| Crystal | Symmetry | Case | Theory | Energy in LDA above the lower structure in its try's report [meV per atom] |
|---|---|---|---|---|
| HP-bismuth oxide | - | compare: structure | LDA against the same structure | 27 |
| scandium fluoride (ScF3) | Pm-3m, cubic | compare: structure | LDA against the same structure | 12 |